According to r²SCAN, Sr₇CaMg₂Zn₆ [No. 42] has an avg. distance from Ca to its 14 NNs of 3.569 Å.
At the r²SCAN level, SrCaMg₂Hg₄Al₄ [No. 12] shows an avg. distance from Ca to its 14 NNs of 3.445 Å and an avg. distance from Sr to its 14 NNs of 3.465 Å.